DFT-PBEsol predicts that Ag2CdGeSe2Te2 (110) [Fmm2] (d_slab = 6.1 Å) has a mean nearest-neighbour distance of 2.486 Å, a slab thickness d between the centres of the outermost atoms of 6.190 Å and a shortest interatomic distance of 2.300 Å.
DFT-r2SCAN gives V2TiMoO8 (100) [Cmm2] (d_slab = 9.7 Å) a mean nearest-neighbour distance of 1.852 Å, a slab thickness d between the centres of the outermost atoms of 9.003 Å and a shortest interatomic distance of 1.659 Å.
DFT-PBEsol gives a (101) slab of CaLa2O2 (thickness: approx. 12 Å, indexing: ordered cell, substitution: Nd for outermost La) a mean nearest-neighbour distance of 2.580 Å, a height difference Δz between the highest and lowest atoms of 10.23 Å and a separation between a replacement atom and the closest atom in the rest of the thin film of 2.228 Å.
DFT-r2SCAN predicts that Zr3FeAl3Si2 (10-10) [P-62m] (d_slab = 17.1 Å) has a mean nearest-neighbour distance of 2.550 Å, a slab thickness d between the centres of the outermost atoms of 15.65 Å and a shortest interatomic distance of 2.476 Å.
DFT-r2SCAN gives CsPdBr3 (110) [C2/c] (d_slab = 19.0 Å) a mean nearest-neighbour distance of 2.701 Å, a slab thickness d between the centres of the outermost atoms of 17.55 Å and a shortest interatomic distance of 2.446 Å.
DFT-PBEsol gives a (101) film of Pt4Ag (about 10 Å thick ({531} on the underlying cubic axes), with Ni for the outermost Pt) a mean nearest-neighbour distance of 2.551 Å, a height difference Δz between the highest and lowest atoms of 8.351 Å and a separation between a replacement atom and the closest atom in the rest of the thin film of 2.421 Å.
DFT-r2SCAN predicts that Y8Zn2In (110) [C2/m] (d_slab = 14.4 Å) has a mean nearest-neighbour distance of 3.009 Å, a slab thickness d between the centres of the outermost atoms of 14.01 Å and a shortest interatomic distance of 2.816 Å.
DFT-r2SCAN gives the (010) surface of HfNb2MoC4 [C2/m] (6.3 Å film) a mean nearest-neighbour distance of 2.085 Å, a slab thickness d between the centres of the outermost atoms of 4.739 Å and a shortest interatomic distance of 2.015 Å.
DFT-PBEsol predicts that a (110) slab of Ta3Ag2 (thickness ~7 Å, Au replacing the outermost Ag atoms) has a mean nearest-neighbour distance of 2.760 Å, a height difference Δz between the highest and lowest atoms of 4.744 Å and a separation between a replacement atom and the closest atom in the rest of the thin film of 2.797 Å.
DFT-r2SCAN gives FePtNi2 (100) [I-4m2] (d_slab = 7.3 Å) a mean nearest-neighbour distance of 2.503 Å, a slab thickness d between the centres of the outermost atoms of 5.511 Å and a shortest interatomic distance of 2.475 Å.
DFT-HSE06 gives Ba2YO3F (100) [P4/nmm] (d_slab = 8.7 Å) a mean nearest-neighbour distance of 2.334 Å, a slab thickness d between the centres of the outermost atoms of 6.756 Å and a shortest interatomic distance of 2.124 Å.
DFT-r2SCAN gives Ca3Ag2Zn (110) [P4/mmm] (d_slab = 10.2 Å) a mean nearest-neighbour distance of 3.041 Å, a slab thickness d between the centres of the outermost atoms of 8.022 Å and a shortest interatomic distance of 3.017 Å.